Computed values

| formula | space group | case | theory | remark | result |
|---|---|---|---|---|---|
| Ru(0001), with a quarter layer of O in hcp hollows (2×2) | - | band of the skeletal bend at CH bonded to two C and Ru (mixed with the antisymmetric Ru-C stretch of CH bonded to two C and Ru; 4 modes per cell) at the reacting site after the step RuCp2 → Ru(C5H5)* + C5H5*, 1.0 nm² cell | r2SCAN+rVV10 | not checked against measurements; the product may have lower forms | surface-normal component of the infrared intensity per cell 0.2 km/mol |
| Mo(110)-(2×1)-O surface (0.5 ML, threefold hollow sites) | - | reaction SiH3(NiPr2) → SiH3* + NiPr2* (dissociative adsorption), cell cross-section 1.12 nm² parallel to the surface | transition-state theory on rev-vdW-DF2//r2SCAN+rVV10 | r2SCAN+rVV10 missed its lab check on barriers; a barrierless path may exist; a lower path may exist | log k (base 10, s⁻¹) referenced to the adsorbed state, T = 100 °C -3.8; log k (base 10, s⁻¹) referenced to the adsorbed state, T = 200 °C -0.3; log k (base 10, s⁻¹) referenced to the adsorbed state, T = 300 °C 2.0; log k (base 10, s⁻¹) referenced to the adsorbed state, T = 400 °C 3.6 |
| WC | #187 | Ga in solid solution, chemical-potential range limited by precipitation of the pure elements or by vacancies forming spontaneously, without other compounds as competing phases | r2SCAN | not checked against measurements | equilibrium activation energy for diffusion by the interstitial mechanism, relative to its most stable site (W-rich limit) 5.50 eV; equilibrium activation energy for diffusion by the interstitial mechanism, relative to its most stable site (C-rich limit) 5.96 eV |
| transition state of the gas-phase oxygen transfer Ir(hfac)(CO)2 + N2O → IrO(hfac)(CO)2 + N2 | - | singlet path, step 2 of 2; hfac: hexafluoroacetylacetonate | ωB97X-D3(BJ) | - | N–O separation for the bond that undergoes scission in the reaction 1.64 Å; Mayer bond order of the N–O bond broken in the reaction 0.54; Ir-O bond distance (bond that forms during the reaction) 2.18 Å; Ir–O Mayer BO (bond made in the reaction) 0.54 |
| elementary step CH<sub>2</sub>CCHCO* → CHCCHCO* + H* at the Al/Ru-terminated (110) surface of RuAl | - | - | harmonic transition-state theory on r2SCAN+rVV10//rev-vdW-DF2 | the same calculation in rev-vdW-DF2 missed its lab check on barriers; the slab's lower magnetic state isn't used | log10 of the forward rate constant in s⁻¹ at 200 °C 13.0; log10 of the forward rate constant in s⁻¹ at 300 °C 13.1; log10 of the forward rate constant in s⁻¹ at 400 °C 13.1; log10 k<sub>b</sub> (s⁻¹ per site, unit coverages) at 300 °C 6.1 |
| substitutional As on the Si sublattice with added H, near the interface of HfO<sub>2</sub>/SiO<sub>2</sub> on Si<sub>0.75</sub>Ge<sub>0.25</sub>(001) with the in-plane lattice constant of Si | - | 3.1 Å into the Si<sub>0.75</sub>Ge<sub>0.25</sub> from interface 1, its upper (001) face against SiO<sub>2</sub> | r2SCAN | one site in one model; one charge is only metastable; the passivant doesn't stay bonded at the defect; the same calculation in HSE06 missed its lab check | E<sub>t</sub> − E<sub>v</sub> (+2/+1), Si<sub>0.75</sub>Ge<sub>0.25</sub> -0.22 eV; E<sub>t</sub> − E<sub>v</sub> (+2/0), Si<sub>0.75</sub>Ge<sub>0.25</sub> -0.26 eV; E<sub>t</sub> − E<sub>v</sub> (+1/0), Si<sub>0.75</sub>Ge<sub>0.25</sub> -0.30 eV |
| α-cristobalite SiO<sub>2</sub>(101) surface with a single-silanol density of 4.9 nm⁻² | - | reaction O-Ni(dmamp)* + H2O → O-Ni(OH)* + Hdmamp (co-reactant's ligand exchange; following O-H* + Ni(dmamp)2 → O-Ni(dmamp)* + Hdmamp; the grafted Ni is bonded to one O and one OH of the surface; dmamp = 1-dimethylamino-2-methyl-2-propoxo), cell cross-section 1.63 nm² parallel to the surface | r2SCAN+rVV10 | its electronic state is in doubt; the reference surface isn't in its lowest form; the reference surface relaxed to a lower form | zero-point vibrational contribution to the energy of the activated complex, relative to the separated reactants 0.02 eV; zero-point energy correction to the adsorption energy before reaction 0.14 eV; ZPE correction to the reaction energy, separated reactants → separated products 0.09 eV |
| Rh in place of one Si atom 4.5 Å below the Mo/Si-terminated tetragonal MoSi2(110) surface | - | - | RPBE on rescaled rev-vdW-DF2 geometries | the same calculation in rev-vdW-DF2 missed its lab check on pure metals | formation energy of substitutional Rh on the Si site (referenced to the elemental solids) 2.41 eV |
| polar orthorhombic (Pca21) ZrO2 with In on 6.25% of the cation sites and compensating vacancies on 1.56% of the O sites | - | (111) film at 0% biaxial strain, one quasi-random Zr30In2O63 cell, uniform polarization reversal with the polar and spacer layers swapping roles | LDA | the same calculation in r2SCAN+rVV10 missed its lab check; real films switch at far lower fields | forward intrinsic coercive field (maximum-slope estimate from the switching path) 8.6 MV/cm; backward intrinsic coercive field (maximum-slope estimate from the switching path) 7.3 MV/cm |
| amorphous mixed oxide of indium, gallium and zinc in the atomic proportions 1:3:2 | - | Zn atom (bonded to 4 O; to 5 O without the defect; 2.74 Å from the defect) at interstitial H (charge -1; as a hydroxyl; nearest metals Ga at 2.3 Å, Zn at 2.4 Å, Zn at 2.7 Å, In at 2.8 Å and Ga at 2.8 Å) | LAK on r2SCAN geometries | such values missed their lab check; a learned potential made the glass; metals trap two of the electrons, and in HSE06 such forms are almost never as stable as charge +1; includes a lasting rearrangement of the glass | nuclear quadrupole coupling constant C_Q of ⁶⁷Zn 19.7 MHz |
| gaseous HfMe(NMe2)2 | - | name: bis(dimethylamido)(methyl)hafnium | G0W0@ωB97X-D3(BJ)//ωB97X-D3(BJ) | not checked against measurements | ionization energy of occupied level 1, counted from the highest, degenerate levels grouped 5.8 eV; ionization energy of occupied level 2, counted from the highest, degenerate levels grouped 8.3 eV; ionization energy of occupied level 3, counted from the highest, degenerate levels grouped 8.6 eV; ionization energy of occupied level 4, counted from the highest, degenerate levels grouped 9.4 eV; ionization energy of occupied level 5, counted from the highest, degenerate levels grouped 11.0 eV; ionization energy of occupied level 6, counted from the highest, degenerate levels grouped 11.5 eV |
| CH<sub>3</sub>CH<sub>2</sub>O on PF<sub>3</sub>/Rh(111) at a precoverage of 3.0 PF<sub>3</sub>/nm² | - | 1.01 nm² of surface per periodic cell | r2SCAN+rVV10//rev-vdW-DF2 | the same calculation in rev-vdW-DF2 missed its lab check on clean surfaces; the slab's lower magnetic state isn't used | formation energy relative to CH<sub>4</sub>(g), H<sub>2</sub>O(g) and H<sub>2</sub>(g) 1.12 eV; change in adsorption energy relative to the clean surface (positive = weaker binding) -0.07 eV |
| added Cu atom in a-Y<sub>2</sub>Si<sub>2</sub>O<sub>7</sub> | - | charge q = +1, average of all cells | DD-PBE0 on r2SCAN geometries | not checked against measurements; a learned potential made the glass | ΔE‡ for 10 Å migration from the lowest-energy site 1.41 eV |
| amorphous In-Zn-O with In:Zn = 5:1 | - | In atom (bonded to 6 O at 2.06 to 2.33 Å), quenched sample no. 6, free of defects | r2SCAN with semicore states | such values missed their lab check, which had only other elements; a learned potential made the glass | ¹¹⁵In NQCC (C_Q) 289 MHz |
| initially bare bixbyite Y<sub>2</sub>O<sub>3</sub>(111) surface after replacement of 1.5 O/nm² with Br (2 Br per O replaced) | - | simulation cell with a 1.94 nm² cross-section parallel to the surface | RPBE//r2SCAN+rVV10 | - | modification-induced vacuum level shift, measured against the potential deep inside the slab 1.03 eV |
| cleavage of the Ti–O bond of the titanium silicate cluster model TiF<sub>3</sub>-OSi(OH)<sub>3</sub> by HF<sub>2</sub>⁻ in water | - | with 3 extra explicit water molecules and 1 M etchant, route where the new group first attaches to the metal | ωB97M-V/SMD//B3LYP-D4 | this method missed its lab check; includes the metal's uptake of water; the metal may hold too few waters; forms with a further bridge, which can be much lower, were left out | free energy of the Ti–O bond-breaking transition state TS4 relative to the isolated reactants at 25 °C -57.2 kJ mol⁻¹; ΔG<sub>PC</sub> relative to isolated reactants (T = 25 °C) -91.1 kJ mol⁻¹ |
| C5H5N/bare IrO<sub>2</sub>(110) | - | adsorbed without dissociation, 0.83/nm² | vdW-DF2 | the thin slab distorts | d<sub>min</sub>(N_ads-Ir_surf) 2.14 Å |
| bare (001) surface of C54-TiSi<sub>2</sub> | - | surface Si atom (bonded to 2 Si and 4 Ti, and to Si of the adsorbate; 0.1 Å above the adsorbate-free surface's top heavy atom; one of 2 alike) beside intact adsorbed SiF2, surface coverage 0.64 nm⁻² | r2SCAN on r2SCAN+rVV10 geometries | the thin slab distorts; the surface is metastable, as it has a lower form; a bond of the surface opens | Bader charge on Si in the ground state -0.31 e; final-state partial charge on Si from Bader analysis, including the charge of the core hole -1.22 e |
| gas-phase conversion of Zr(NH<sub>2</sub>)<sub>2</sub>Cl<sub>2</sub> to Zr(NH<sub>2</sub>)<sub>3</sub>Cl via protonolysis by NH<sub>3</sub> with release of HCl | - | - | collision-limit rate theory on ωB97M-V//ωB97X-D3(BJ) | this method missed its lab check on rates; no saddle was found, and the real rate may be far lower | log10 k<sub>∞</sub> at 100 °C (upper limit, k<sub>∞</sub> in cm³ molecule⁻¹ s⁻¹) -22.7; log10 k<sub>∞</sub> at 200 °C (upper limit, k<sub>∞</sub> in cm³ molecule⁻¹ s⁻¹) -19.9; log10 k<sub>∞</sub> at 300 °C (upper limit, k<sub>∞</sub> in cm³ molecule⁻¹ s⁻¹) -18.0; log10 k<sub>∞</sub> at 400 °C (upper limit, k<sub>∞</sub> in cm³ molecule⁻¹ s⁻¹) -16.6 |
| amorphous In-Ga-O with In:Ga = 1:5 | - | O atom (bonded to 3 Ga; 2.27 Å from the defect) at an O vacancy with one H 2.9 Å away (charge -1; as H on metal; the missing O was bonded to 4 Ga; the metals nearest to the vacant site are Ga at 1.4 Å, Ga at 1.5 Å, Ga at 2.4 Å, Ga at 3.5 Å and Ga at 3.8 Å) | HSE06 on r2SCAN geometries | such values missed their lab check; a learned potential made the glass; metals trap two of the electrons, and in HSE06 such forms are almost never as stable as charge +1 | ¹⁷O NMR quadrupolar coupling parameter C_Q 5.57 MHz |
| alpha-GaN | - | calcium–silicon defect pair (CaGa–SiGa), charge +1, spin 1/2, about C1 symmetry, nucleus: Ga with 4 N at 1.92 to 1.98 Å, 1.98 Å from the atom with the most spin | HSE06 | the isotropic part lacks core polarization | ⁶⁹Ga principal hyperfine coupling constant (smallest in magnitude) -78.0 MHz; intermediate-magnitude principal value of the ⁶⁹Ga hyperfine tensor -81.9 MHz; principal value of A(⁶⁹Ga) with the greatest magnitude -86.1 MHz |
| pristine cobalt (0001) substrate | - | C atom (in C2H5; bonded to 3 H and C, and to Co of the surface) of the adsorbed product of the step ZnEt2 → ZnEt* + Et*, surface coverage 1.19 nm⁻² | r2SCAN+rVV10 | the product may have lower forms | min. C-H bond distance 1.09 Å; maximum bond distance r<sub>max</sub>(C–H) 1.13 Å; carbon–carbon bond length 1.53 Å; C–Co(surf) bond length 2.36 Å; height h above the top non-H atom of the adsorbate-free slab 2.5 Å |
| amorphous phase of InGaZnO<sub>4</sub> | - | reaction In-O + NH3 → In-NH2 + H-O of one molecule with one In-O bond, typical site, 2.13 Å In–O bond between the attacked In (bonded to 5 O) and the leaving O (bonded to 1 Ga, 2 Zn and 1 In, at 110°, 114° and 116° to the bond) | PBE0-D3(BJ) on r2SCAN+rVV10 geometries | a learned potential made the glass | calculated band gap E<sub>g</sub> at Γ of the pristine host (no molecule present) 3.42 eV; calculated Γ–Γ gap of the periodic cell at the reactant-complex geometry 3.40 eV; calculated Γ-point band gap of the cell at the transition state 2.67 eV; calculated Γ-point band gap of the product supercell 3.28 eV |
| zinc blende GaN with Li on 8.33% of the cation sites and Zr on 16.7% of the cation sites | - | stress-free, one quasi-random Ga36Zr8Li4N48 cell | PBEsol | not checked against measurements | energy above the wurtzite phase 73.1 meV per formula unit |
| PH<sub>3</sub> on clean Ag(111) | - | adsorbed without dissociation, 0.87/nm² | rev-vdW-DF2 | - | d<sub>min</sub>(P_ads-Ag_surf) 2.51 Å |
| amorphous In-Zn-O with In:Zn = 2:1 | - | O atom (bonded to 3 In and 1 Zn; 3.57 Å from the defect) at an O vacancy (charge 0; the missing O was bonded to 1 In and 3 Zn; nearest metals Zn at 1.9 Å, In at 2.2 Å, Zn at 2.3 Å, Zn at 2.3 Å and In at 3.3 Å) | LAK on r2SCAN geometries | such values missed their lab check; a learned potential made the glass; includes a lasting rearrangement of the glass; the sign means little, as η is near 1 | ¹⁷O NMR quadrupolar coupling parameter C_Q 1.26 MHz |
| N on O's site near the interface of amorphous HfO2 on amorphous In3GaZn2O8 | - | 2.6 Å into the amorphous In3GaZn2O8 from interface 1, at a site bonded to 3 In + 1 Zn, Fermi level at the VBM of amorphous In3GaZn2O8, against N2 molecules and O2 molecules | HSE06 | one site in one model; includes a wider rearrangement of the stack; not checked against measurements | ΔH<sub>f</sub> (q = +2) 1.68 eV; ΔH<sub>f</sub> (q = +1) 3.23 eV |
| bare Pt(111) | - | Cl atom (in Cl3Si; bonded to Si, and to Pt of the surface) of reacted SiHCl3 (split into Cl3Si (on Pt) and H (on Pt)), coverage 0.94 per nm² | r2SCAN on r2SCAN+rVV10 geometries | other products may be lower | Bader charge on Cl in the ground state -0.66 e; final-state partial charge on Cl from Bader analysis, including the charge of the core hole -0.05 e; adsorbate Bader electron gain in the core-hole state (overstates charge transfer) 0.57 |
| a-SiC:H with 42 at.% H (modeled as Si<sub>40</sub>C<sub>44</sub>H<sub>60</sub>) | - | reaction Si-Si + CH3OH → Si-OCH3 + H-Si of one molecule with one Si-Si bond, one 2.4 Å bond taken as a low-TS, low-product site, its attacked Si bound to 3 C and 1 Si and its leaving Si bound to 3 C and 1 Si at 96°, 101° and 118° to the bond | transition-state theory on r2SCAN+rVV10 | not checked against measurements; the glass is a bond-switching model; no tunnelling or back reaction | common logarithm of the preexponential factor A in s⁻¹ (T = 25 °C, zero-point contribution included) 14.6; log10 of the reaction rate constant k in s⁻¹ at 400 °C, starting from the molecular precursor state beside the bond 0.6; log10 of the number of reactions per bond per second at 400 °C when equilibrated with the gas at 1 bar -4.1; common logarithm of the preexponential factor A in s⁻¹ (T = 400 °C, zero-point contribution included) 13.2; log10 of the reaction rate constant k in s⁻¹ at 900 °C, starting from the molecular precursor state beside the bond 5.5; log10 of the number of reactions per bond per second at 900 °C when equilibrated with the gas at 1 bar -0.2 |
| amorphous Ga-Zn-O with Ga:Zn = 5:1 | - | Ga atom (bonded to 4 O at 1.80 to 1.89 Å) (the 3rd highest in coupling of 3 such), quenched sample no. 7, free of defects | LAK on r2SCAN geometries | such values missed their lab check; a learned potential made the glass | NQCC C_Q for Ga-71 -16.4 MHz |
| gaseous TeH | - | name: tellurium monohydride | binary-encounter-Bethe (BEB) theory on G0W0 levels//ωB97X-D3(BJ) | not checked against measurements | E(σ<sub>max</sub>) for electron-impact ionization 49 eV |
| H/Ge(001)-(2×1) | - | reaction Si2H6(g) + H* → SiH3* + SiH4(g) (exchange with a surface group; the molecule's Si atom gives one of its own H atoms to the leaving group, and takes the surface's) at a surface Sn atom next to Ge, cell cross-section 2.56 nm² parallel to the surface | ωB97M-V//r2SCAN+rVV10 | not checked against measurements | activation barrier relative to the adsorbed state 1.92 eV; apparent activation energy (TS relative to the separated reactants) 1.45 eV; backward barrier from the adsorbed products 2.20 eV; overall kinetic barrier for reaction and desorption (largest cumulative climb between any state and a later one) 1.92 eV |